Formula & System & Functional & Remark & Transition level above valence band (-1/-2) [eV] & Transition level below conduction band (-1/-2) [eV] \\
\hline
alpha-aluminium oxide & Fe incorporated on the Al sublattice, net spin 4 μB at charge -1 and 3 μB at charge -2 & r²SCAN & this method missed its lab check & 6.56 & 0.59 \\